{"compound": "ZrCu2", "space_group": "Cmcm", "method": "r2SCAN meta-GGA", "imaginary dielectric function ε_2 (interband only) at 0.5 eV": 49, "imaginary dielectric function ε_2 (interband only) at 0.75 eV": 36, "imaginary dielectric function ε_2 (interband only) at 1 eV": 34, "imaginary dielectric function ε_2 (interband only) at 1.25 eV": 30, "imaginary dielectric function ε_2 (interband only) at 1.5 eV": 28, "imaginary dielectric function ε_2 (interband only) at 2 eV": 26}
{"compound": "Na4Au2BiSb", "space_group": "Amm2", "method": "r²SCAN+rVV10", "m_h* (∥ a) [mₑ]": 0.12, "hole effective mass along c [mₑ]": 1.2, "hole effective mass along b [mₑ]": 1.5}